Calculated properties

1. orthorhombic AgCa2O3 in Immm: r²SCAN magnetic moment 0.0 μB per atom
2. tetragonal FMoO2 in P4/mmm: r2SCAN+U magnetic moment 0.0 μB per atom
3. orthorhombic BrIn4S5Tl in Pmn21: r2SCAN+rVV10 magnetic moment 0.0 μB per atom
4. triclinic O8S6Si4W3 in P-1: r2SCAN+rVV10 magnetic moment 0.0 μB per atom
5. orthorhombic Br2FSc in Immm: vdW-DF-cx magnetic moment 0.0 μB per atom
6. trigonal CoFe2 in P-3m1: r²SCAN magnetic moment 2.4 μB per atom
7. tetragonal As5Ta4W in I41: r2SCAN+rVV10 magnetic moment 0.0 μB per atom
8. HfZrSi2 in Amm2: r²SCAN magnetic moment 0.0 μB per atom
9. NiV2O6 in P21/c: r2SCANh magnetic moment 0.0 μB per atom
10. tetragonal GeHf3 in P42/n: r²SCAN magnetic moment 0.0 μB per atom
11. orthorhombic Ag7AlBa in Imm2: r²SCAN magnetic moment 0.0 μB per atom
12. orthorhombic AgAl4Cs3O8 in Pca21: r²SCAN magnetic moment 0.0 μB per atom
13. monoclinic CsGe3Hf3O16Rb2Ta in Cm: PBE0 magnetic moment 0.0 μB per atom
14. rhombohedral MoRe3Si4 in R3: r²SCAN magnetic moment 0.0 μB per atom
15. monoclinic O7Te3 in C2/c: HSE06+D3 magnetic moment 0.0 μB per atom
16. rhombohedral Cl6GeTi in R3: r2SCAN+rVV10 magnetic moment 0.0 μB per atom
17. orthorhombic AlSbTeZn in Pmn21: r2SCAN+rVV10 magnetic moment 0.0 μB per atom
18. rhombohedral HTc3 in R-3c: r²SCAN magnetic moment 0.0 μB per atom
19. orthorhombic AsCdGaS in Pca21: r2SCAN+rVV10 magnetic moment 0.0 μB per atom
20. cubic F6FeKLiTl in F-43m: r²SCAN magnetic moment 0.0 μB per atom
21. rhombohedral WO3 (tungsten trioxide) in R3: r2SCAN+U magnetic moment 0.0 μB per atom
22. orthorhombic CaCoLaN2 in Pnma: r²SCAN magnetic moment 0.0 μB per atom
23. hexagonal InNb3S6 in P6322: r²SCAN magnetic moment 0.0 μB per atom
24. cubic KO12Sr3Ta4 in Im-3: r²SCAN magnetic moment 0.0 μB per atom
25. pyrite-type copper ditelluride: LDA magnetic moment 0.0 μB per atom
26. monoclinic Cs2Hf7O15 in C2/m: r²SCAN magnetic moment 0.0 μB per atom
27. Sr2Rh3Ir2B4 in Cmmm: r²SCAN magnetic moment 0.0 μB per atom
28. trigonal BeSeO4 (beryllium selenate) in P3121: r2SCAN+rVV10 magnetic moment 0.0 μB per atom
29. tetragonal Ca4CdO5 in I4/m: r²SCAN magnetic moment 0.0 μB per atom
30. monoclinic Cu6LuO22Ta7 in C2: r²SCAN magnetic moment 0.0 μB per atom
31. Ni2Rh2Ir in C2/m: LDA magnetic moment 0.0 μB per atom
32. orthorhombic Au3H2Pt in Cmcm: r2SCAN+D4 magnetic moment 0.0 μB per atom